Simulation summary

We ran r2SCAN+rVV10 on V₃UCsO₁₁ (P2₁/c) and found that its energy separation between the two highest valence bands is 0.00 eV.